Computed values

- bare Ru(0001), HfI4 adsorbed on a full inhibitor layer of butanal (bound by butanal → C4H7O* + ½ H2; 3.8 per nm²), 1.57 nm² cell, gas at 10 Pa: transition-state theory on r2SCAN+rVV10 (remark: not checked against measurements; it binds more strongly between the inhibitors; with estimated vibrations) log10 of the fractional coverage of physisorbed or chemisorbed intact molecules in equilibrium with the gas at 250 °C, not counting reactions -8.9
- a-InGaZnO$_{4}$ model prepared by cooling at 270 K/ps, O atom (bonded to 1 In, 1 Ga and 1 Zn at 1.81 to 2.10 Å), defect-free, quenched sample 4: HSE06 on r2SCAN geometries (remark: such values missed their lab check; a learned potential made the glass) C_Q(¹⁷O) 3.54 MHz
- Mg in place of one Cu atom 1.8 Å below the Cu(100) surface: rev-vdW-DF2 h_Mg above the clean-surface top atomic plane -1.69 Å, Mg displacement from the ideal lattice site 0.06 Å, distance from the magnesium atom to its nearest copper neighbor 2.58 Å, Bader charge of the magnesium atom 1.50 e, maximum host-atom displacement Δr$_{max}$ 0.13 Å
- C54-TiSi$_{2}$ grain boundary (asymmetric, ($\bar{1}$ 0 $\bar{5}$)/(1 0 2), 22° misorientation), with a the shortest axis and c the longest: RPBE (remark: not checked against measurements) GBE 1.36 J/m2
- gas-phase dissociation CF3CH=CF2⁺ → CF3CHCF + F⁺, parent molecule: 1,1,3,3,3-pentafluoropropene: ωB97M-V//ωB97X-D3(BJ) (remark: not checked against measurements) E$_{diss}$ at 0 K 12.40 eV
- CHCHN* → CCHN* + H* on Al/Ni-terminated NiAl(110): RPBE//rev-vdW-DF2 forward activation barrier from the adsorbed reactant 1.10 eV
- otherwise H-covered Si(001)-2×1, with one C atom just under the site, reaction SiH2Cl2(g) → SiH2Cl* + Cl* (dissociative adsorption) at the two atoms of one dimer (bare Si and bare Si), 2.36 nm² cell: rev-vdW-DF2//r2SCAN+rVV10 (remark: r2SCAN+rVV10 missed its lab check on barriers) activation barrier relative to the adsorbed state 0.07 eV, relative energy of the transition state (zero = separated reactants) -0.37 eV, reverse barrier height E$_{b}$,rev 1.95 eV, effective energy barrier (largest climb from any state to any later state on the path) 0.07 eV
- aluminum (Al) (Fm$\bar{3}$m), N bound to a monovacancy, vacancies in equilibrium, under 1 bar each of NH3 and H2, if no compound forms: r2SCAN+rVV10 on rescaled r2SCAN geometries (remark: not checked against measurements; a site further from the vacancy may bind it more; beyond the dilute limit, so only a formal value) base-10 logarithm of the solid solubility of nitrogen at 800 °C in atoms per matrix atom -0.1
- an extra W atom in amorphous Ta50Si20N30, relaxed from the largest voids, mean over sites: RPBE on r2SCAN geometries (remark: not checked against measurements; a learned potential made the glass; the glass settled further at some sites) solution energy relative to bulk W 0.98 eV
- α-quartz silicon dioxide (P3$_{2}$21), $\mathrm{Fe_{i}}$ defect, charge +2, spin 2, about C1 symmetry, nucleus: O with 2 Si at 1.64 to 1.68 Å and 1 Fe at 2.31 Å, 2.31 Å from the atom with the most spin: HSE ¹⁷O principal hyperfine coupling constant (smallest in magnitude) -6.77 MHz, intermediate-magnitude principal value of the ¹⁷O hyperfine tensor -7.03 MHz, ¹⁷O A-tensor eigenvalue of largest magnitude -11.8 MHz, core spin-polarisation contribution to A$_{iso}$(¹⁷O) 0.64 MHz
- polar orthorhombic (Pca21) Hf$_{0.75}$Zr$_{0.25}$O$_{2}$ with Sr on 6.25% of the cation sites and compensating vacancies on 3.12% of the O sites, stress-free, one quasi-random Hf23Zr7Sr2O62 cell: r2SCAN+rVV10 effective coordination of Sr atoms 6.1, mean bond length at Sr sites 2.449 Å, effective coordination of Hf atoms 6.6, mean bond length at Hf sites 2.127 Å, effective coordination of Zr atoms 6.3, mean bond length at Zr sites 2.129 Å
- w-AlN:Y with Y at 16.7% of cation sites, stress-free, one quasi-random Al40Y8N48 cell, uniform polarization reversal through the layered hexagonal structure: LDA P$_{sp}$ (half the switching charge along c) 120.6 μC/cm2
- reaction iPr-dad* → 2 CH3CH(CH3)NCH* on Ni(111), iPr-dad: 1,4-diisopropyl-1,4-diazabutadiene: harmonic transition-state theory on rev-vdW-DF2 (remark: this method missed its lab check on barriers) log10 of the rate constant of the forward reaction in s⁻¹ at 200 °C 8.7, log10 of the rate constant of the forward reaction in s⁻¹ at 300 °C 9.5, log10 of the rate constant of the forward reaction in s⁻¹ at 400 °C 10.1, common logarithm of the rate constant of the back reaction in s⁻¹ per site, at 300 °C and unit coverages 7.3, common logarithm of the reaction probability per molecule striking the surface from the gas at 300 °C 0.0
- Ba$_{2}$Pd$_{5}$Ge$_{4}$ (Cmce), r2SCAN structure, axes c < a < b: GGA-PBEsol ballistic-limit conductance per cross-sectional area, current crossing the (111) plane 0.301 ×10¹⁵ S/m²
- zinc(II) oxide (ZnO), $\mathrm{V_{Zn}}$ defect, charge -1, spin 1/2, about Cs symmetry, nucleus: O with 4 Zn at 1.96 to 1.99 Å, 3.01 Å from the atom with the most spin, mean of 2 alike: r2SCAN on HSE06 geometries (remark: in a test radical the isotropic part was over 25% off the all-electron value) isotropic part of the ¹⁷O hyperfine tensor -4.01 MHz, ¹⁷O anisotropic HFCC A$_{aniso}$ (A∥ = A$_{iso}$ + 2A_aniso) -6.80 MHz
- H/Si(100)-(2×1) at 1 ML coverage (one H on each dimerized Si), band of the Si-H stretch of SiH bonded to three Si (2 modes per cell) at the reacting site after the step Si-H* + Si(nPr)Cl3 → Si-Si(nPr)Cl2* + HCl, 1.2 nm² cell: GGA-PBEsol (remark: not checked against measurements; the product may have lower forms) IR intensity per cell with the field normal to the surface 14 km/mol